MACE-MPA-0 (machine-learned potential) gives Ni$_3$AuIn$_4$ intermetallic [Im$\bar{3}$m] a V/N of 17.1 Å³ per atom.
r2SCAN+rVV10 predicts that the magnesium cadmium selenide Mg$_2$Cd$_3$Se$_5$ [I$\bar{4}$m2] (+0.5% (001) biaxial strain) has a V/N of 27.5 Å³ per atom.
DFT (LDA) gives GaAl2N2As [I-4m2] a formation energy of -0.70 eV per atom.
DFT (PBEsol) gives the sodium zinc tin selenide Na$_2$ZnSnSe$_4$ [I$\bar{4}$2m] an electron effective mass of 0.16 m0.
hybrid DFT (HSE06) gives Ba$_2$RuBO$_6$ [Fm$\bar{3}$m] (remark: not the ground state) a calculated electronic band gap of 1.55 eV.
DFT (LDA) predicts that Ga$_4$PAs$_3$ [I$\bar{4}$2m] has a V/N of 21.4 Å³ per atom.
DFT (PBEsol) gives RbCdCl3 [P63/mmc] (+1.5% biaxial strain in the (10-10) plane) a calculated electronic band gap of 3.42 eV.
DFT (PBEsol) gives Rb2AuH5 [I4mm] (remark: without LO-TO splitting) a top zone-centre optical mode of 2035 cm-1.
DFT (PBEsol) predicts that IrPS [P2$_1$3] (ε_[001] = +2.4%, uniaxial) has a wavenumber of the lowest-lying optical phonon at the Brillouin zone centre (negative if imaginary) of 135.0 cm-1.
DFT (LDA) gives Y$_3$IrZn$_2$Al$_3$ intermetallic [P$\bar{6}$2m] (remark: doubtful: it includes the strain energy of another functional's geometry) a formation energy of -0.64 eV per atom.
PET-OMat-S (machine-learned potential) predicts that Mg$_2$Si$_2$P$_3$Sb [C2] has a G$_{VRH}$ of 25.51 GPa, a Hill-averaged Young's modulus of 67.25 GPa, a Voigt-Reuss-Hill Poisson ratio ν$_{VRH}$ of 0.318, an aggregate compressional wave velocity V$_P$ of 5.789 km/s, an isotropic aggregate V$_S$ of 2.990 km/s and a Debye temperature derived from elastic moduli of 349.2 K.
DFT (PBEsol) gives the rubidium iron sulfide RbFeS$_2$ [C2/c] a V/N of 24.8 Å³ per atom.
MACE-MPA-0 (machine-learned potential) gives Au6LiAg [Cmmm] a V/N of 17.6 Å³ per atom.
hybrid DFT (HSE06) gives the silver cadmium aluminum selenide AgCd$_2$AlSe$_4$ [I$\bar{4}$2m] (remark: without LO-TO splitting) a top zone-centre optical mode of 349 cm-1.
DFT (r2SCAN) predicts that TaNb$_3$Ru$_2$ intermetallic [Amm2] has a calculated electronic band gap of 0.00 eV.
DFT (PBEsol) gives ZrGaIn₂ [I4/mmm, #139] a formation energy of -0.39 eV per atom.
DFT (PBEsol) gives the zirconium titanium oxide ZrTi$_5$O$_3$ [P31m] (remark: without LO-TO splitting) a top zone-centre optical mode of 515 cm-1.
hybrid DFT (HSE06) gives Al3B2As5 [R3m] (+1.2% biaxial strain in the (10-10) plane) a unit-cell edge length c of 47.49 angstrom, a ρ$_{calc}$ of 4.077 g/cm³, a mean nearest-neighbour distance of 2.249 angstrom, a minimum first-shell distance around B of 2.078 angstrom, a longest B bond length in the first coordination shell of 2.282 angstrom and an out-of-plane strain ε$_⊥$ for the (10$\bar{1}$0) orientation of -0.635 %.
optB88-vdW predicts that the rubidium gold silicide RbAu$_3$Si [R3m] has a bulk modulus of 68 GPa.
HSE06+BSE gives the tantalum oxide Ta$_2$O$_5$ [C2/m] a binding energy E$_{bind}$ of the lowest momentum-direct exciton of 0.750 eV, an energy of the first bright exciton of 4.147 eV and a refractive index at 589 nm including excitonic effects of 2.071. Experimentally, Ta2O5 (phase not stated) has a refractive index of 2.24 (single crystal, at 514.5 nm).
RS-DDH gives the sodium gallium sulfide NaGaS$_2$ [P$\bar{3}$m1] a calculated electronic band gap of 2.69 eV.
DFT (r2SCAN) predicts that Pb2Si5C [Cmm2] (on the lattice of Sn2Si5C) has an electronic DOS in a window of about ±0.2 eV centered on the Fermi energy of 0.165 states/eV per atom.
hybrid DFT (HSE06) gives HfSiC$_2$ [R3m] (remark: doubtful: it includes the strain energy of another functional's geometry) a formation energy of -0.07 eV per atom.
DFT (r2SCAN) predicts that the zirconium vanadium chromium germanide Zr$_4$V$_3$CrGe$_4$ [C2/m] has a V/N of 16.7 Å³ per atom.